DFT results

Formula  Space group  System  Theory  Remark  Result
AgZnGaS3  Cm, monoclinic  vacancy on the S sublattice, 2a (0.5, 0, 0.7), allowed μi giving the lowest defect ΔHf  r²SCAN with HSE06 band edges  further charges may be stable  formation energy in the +2 charge state with the Fermi level at the valence band maximum 0.77 eV; formation energy in the 0 charge state with the Fermi level at the valence band maximum 1.45 eV
stannite Cu2CdGeTe4  -  Cu-on-Ge antisite defect, at the allowed chemical potentials that minimize its formation energy  r²SCAN+rVV10 with HSE06 band edges  further charges may be stable  formation energy in the -3 charge state with the Fermi level at the valence band maximum 3.12 eV
hexagonal La2O3  P-3m1, trigonal  Hf-Ge pair (Hf_{La}–Ge_{La})  HSE  -  metastable (2+/+) defect level above the top of the valence band 4.02 eV; metastable (2+/+) defect level below the bottom of the conduction band 1.29 eV
Heusler Pd2HfIn  -  (100) surface plane, terminated by 2 Pd, with HfIn beneath  r²SCAN  -  work function 4.5 eV
CdZn2Te3  Cc, monoclinic  (33-1) surface plane, CdZn2Te3-terminated, with CdZn2Te3 beneath, from the bulk band edges  HSE  -  valence band maximum below the vacuum level 5.7 eV
Bi2InCrO6  P21/c  (001) surface, ending in BiO over O, from the bulk band edges  r²SCAN+U  -  electron affinity (EA) 2.5 eV
MgGeN2  Cm, monoclinic  N interstitial  r²SCAN with HSE06 band edges  -  (2+/+) defect level above the top of the valence band 0.27 eV; (2+/+) defect level below the bottom of the conduction band 2.49 eV; acceptor ionization energy (0/−) 1.94 eV; (0/−) defect level below the bottom of the conduction band 0.82 eV
Pr(SO4)Cl  P2_1/c, monoclinic  (11-2) surface plane, O-terminated, with O beneath  r²SCAN  -  vertical relaxation of surface oxygen (negative towards the centre of the slab) -0.33 Å
Cu(IO3)2  P2_1/m, monoclinic  (001) surface plane, terminated by 2 O, with I beneath, from the bulk band edges  r²SCAN+rVV10  -  electron affinity (EA) 4.8 eV
Bi2O2(SO4)  C2/c, monoclinic  N dopant on an O site, Wyckoff site 8f, x = 0.09, y = 0.36, z = 0.78  r²SCAN with HSE06 band edges  further charges may be stable  ZPL (e⁻ capture at q = 0) 3.10 eV; Franck–Condon relaxation energy on electron trapping by the 0 charge state 1.20 eV; average phonon energy for electron capture in charge state 0 67 meV; lower limit of the Huang-Rhys parameter for electron capture at q = 0 18.0; classical electron capture barrier ΔEb (initial charge 0) 0.75 eV; luminescence peak if a centre of charge 0 captures an electron radiatively 1.90 eV
Na4GeO4  P-1, triclinic  Yb dopant on a Na site, 2i site at (0.26, 0.24, 0.01), under the growth conditions most favorable for the defect  r²SCAN with HSE06 band edges  further charges may be stable  formation energy in the +2 charge state with the Fermi level at the valence band maximum -4.01 eV; formation energy in the +1 charge state with the Fermi level at the valence band maximum -1.94 eV
Th2O(PO4)2  Cmce  self-trapped electron  r²SCAN  -  polaron binding energy 0.86 eV; depth of the level below the bottom of the conduction band 2.00 eV; lattice deformation energy 1.14 eV; hopping activation energy Ea 0.15 eV
cubic Sc2O3  Ia-3, cubic  H-H pair (H_{i}–H_{i})  HSE  -  association energy (positive means attraction) for H_{i}^{+} + H_{i}^{+} ⇌ (H_{i}-H_{i})^{2+} -0.21 eV; association energy (positive means attraction) for H_{i}^{-} + H_{i}^{+} ⇌ (H_{i}-H_{i})^{0} 0.48 eV; association energy (positive means attraction) for H_{i}^{-} + H_{i}^{-} ⇌ (H_{i}-H_{i})^{2-} -0.11 eV
Cd3ZnSe4  P-43m, cubic  In dopant on a Cd site, at the allowed chemical potentials that minimize its formation energy  r²SCAN+rVV10 with HSE06 band edges  -  formation energy in the +1 charge state with the Fermi level at the valence band maximum -1.24 eV; formation energy in the 0 charge state with the Fermi level at the valence band maximum 0.44 eV
Ge5Si11  Cm, monoclinic  (112) surface plane, Ge3Si5-terminated, with Ge2Si6 beneath, from the bulk band edges  HSE  -  valence band maximum below the vacuum level 5.0 eV
La4Ge3  I-43d, cubic  (110) surface plane, terminated by half a plane of La, with LaGe beneath  r²SCAN  -  mean in-plane tensile surface stress 0.9 N/m
BiCuW2O8  P-1, triclinic  Bi-on-Cu antisite defect, at the allowed chemical potentials that minimize its formation energy  r²SCAN with HSE06 band edges  further charges may be stable  formation energy in the +2 charge state with the Fermi level at the valence band maximum -0.42 eV; formation energy in the +1 charge state with the Fermi level at the valence band maximum 1.23 eV; formation energy in the 0 charge state with the Fermi level at the valence band maximum 3.54 eV
2H-WS2  P6_3/mmc, hexagonal  Ti dopant on a W site  HSE  -  acceptor ionization energy (0/−) 0.16 eV; (0/−) defect level below the bottom of the conduction band 1.35 eV; (−/2−) defect level above the top of the valence band 0.63 eV; (−/2−) defect level below the bottom of the conduction band 0.88 eV
scheelite-type LaAsO4  -  Si dopant on an As site  r²SCAN with HSE06 band edges  -  acceptor ionization energy (0/−) 1.68 eV; (0/−) defect level below the bottom of the conduction band 4.59 eV
Rb2Mg5As4  Cmcm, orthorhombic  Ge dopant on an As site, Wyckoff site 8f, x = 0, y = 0.27, z = 0.1  r²SCAN+rVV10 with HSE06 band edges  -  emission linewidth at room temperature for electron capture by the 0 charge state 0.29 eV
MgGa2Se2S2  R-3m, rhombohedral  Al dopant on a Mg site, at the allowed chemical potentials that minimize its formation energy  r²SCAN+rVV10 with HSE06 band edges  -  defect formation energy E^f for a mid-gap Fermi level -0.59 eV
SrCu2GeSe4  Ama2, orthorhombic  F dopant on a Se site, Wyckoff position 4b at (0.25, 0.05, 0.25)  HSE  -  (+/−) defect level above the top of the valence band 1.00 eV; (+/−) defect level below the bottom of the conduction band 0.70 eV
MgZnSe2  P-4m2, tetragonal  Al dopant on a Mg site  HSE  further charges may be stable  (+/0) defect level above the top of the valence band 2.90 eV; donor ionization energy (+/0) 0.04 eV
CaRuB  P4/nmm, tetragonal  -  r²SCAN+rVV10  -  distance between the nearest ruthenium and boron atoms 2.09 Å; distance between the nearest calcium and boron atoms 2.93 Å